| compound | symmetry | case | functional | remark | result |
|---|---|---|---|---|---|
| GaAl4AsSb4 | R3m | +3% (0001) biaxial strain, out-of-plane dimension fixed | HISS | - | energy relative to the unstrained structure 22.33 meV per atom; ⟨σ_∥⟩ (tension positive) 4.038 GPa |
| Sr2TeF2 | I4/mmm | - | PBEsol | - | Debye temperature (elastic) 268.5 K |
| C5N4 | R3c | - | rVV10 | - | volume per atom 14.0 A^3/atom |
| MgAgAs | P4/nmm | - | HSE06 | - | elastic stiffness c33 113.5 GPa; elastic stiffness c44 34.89 GPa; Poisson's ratio (Voigt–Reuss–Hill average) 0.315; longitudinal wave speed c_L in a polycrystal 4.370 km/s; transverse elastic wave velocity in the polycrystal 2.269 km/s; Debye temperature (elastic) 282.9 K |
| LiIrSe2 | P-3m1 | - | PBEsol | doubtful | total (electronic + ionic) dielectric constant 20.1 |
| ScWN3 | P21/m | - | PET-OMAD-S (machine-learned potential) | - | bulk elastic modulus 94 GPa |
| MgCd2ZnO4 | R3m | - | MACE-MPA-0 (machine-learned potential) | - | G_VRH 25.32 GPa; Hill-averaged Young's modulus 70.02 GPa; elastic stiffness c11 139.8 GPa; elastic stiffness c12 71.33 GPa; elastic stiffness c13 73.14 GPa; elastic stiffness c33 190.4 GPa |
| ZrInZn2 | P4/mmm | - | LDA | - | E_form -0.35 eV per atom |
| LaPtIn3 | Fmm2 | - | r2SCAN | - | near-Fermi-level density of states (DOS, window half-width ≈ 0.4 eV) 0.465 states/eV per atom |
| RbKSc2S4 | P-6m2 | - | r2SCAN | without LO-TO splitting | highest optical phonon frequency at Γ 372 cm^-1 |
| Al4P2AsSb | P3m1 | - | PBEsol | - | lowest q = 0 optical phonon frequency ν_opt (minus sign if imaginary) 46.05 cm^-1; isotropic average of the lattice thermal conductivity tensor at 300 K 25.46 W m-1 K-1; lattice contribution to the thermal conductivity normal to the c axis at 300 K 30.52 W m-1 K-1; directionally averaged lattice thermal conductivity at 300 K without isotope scattering 25.64 W m-1 K-1 |
| Ca2AgPt3 | R-3m | - | PBEsol | - | E_form -0.75 eV per atom |
| Hf3ZnAl3Si2 | P-62m | - | PET-OMat-S (machine-learned potential) | - | lowest q = 0 optical phonon frequency ν_opt (minus sign if imaginary) 90.01 cm^-1 |
| Pd6GeSi2 | P-62m | - | PBEsol | - | bulk elastic modulus 194 GPa |
| TaRu5 | Cmmm | - | PET-OMat-S (machine-learned potential) | - | G_VRH 118.2 GPa; Hill-averaged Young's modulus 308.8 GPa; Poisson's ratio (Voigt–Reuss–Hill average) 0.306; longitudinal wave speed c_L in a polycrystal 5.691 km/s; transverse elastic wave velocity in the polycrystal 3.008 km/s; Debye temperature (elastic) 410.2 K |
| Cd2Zn2Se3Te | R3m | - | r2SCAN | - | m_e* 0.11 m0 |
| Ta3V2CN4 | P-6m2 | - | HSE06 | - | near-Fermi-level density of states (DOS, window half-width ≈ 0.2 eV) 0.250 states/eV per atom |
| Li3VSe2Te2 | Cmm2 | - | LDA | doubtful | orientationally averaged effective hole mass (harmonic average) 1.122 m0 |
| Cs2CaICl3 | Immm | - | PET-MAD-S 1.6 (machine-learned potential) | - | E_form -2.33 eV per atom |
| Pd2InGa | Fm-3m | - | r2SCAN | - | near-Fermi-level density of states (DOS, window half-width ≈ 0.2 eV) 0.364 states/eV per atom; average Fermi velocity 9.299 10⁵ m/s; unscreened plasma energy averaged over polarisation directions 7.548 eV; ρ_0λ averaged over transport directions 8.569 10⁻¹⁶ Ω m² |
| Pd2AuInSn | P3m1 | - | MACE-MPA-0 (machine-learned potential) | - | volume per atom 20.0 A^3/atom |
| Zr2Mo | P-3m1 | - | BEEF-vdW | - | near-Fermi-level density of states (DOS, window half-width ≈ 0.2 eV) 1.324 states/eV per atom |
| RbCdClBr2 | P21/m | - | PET-OMAD-S (machine-learned potential) | - | G_VRH 6.46 GPa; Hill-averaged Young's modulus 16.92 GPa; Poisson's ratio (Voigt–Reuss–Hill average) 0.310; longitudinal wave speed c_L in a polycrystal 2.390 km/s; transverse elastic wave velocity in the polycrystal 1.253 km/s; Debye temperature (elastic) 131.8 K |
| NbZr3 | Pmm2 | - | SOGGA | - | E_form 0.09 eV per atom |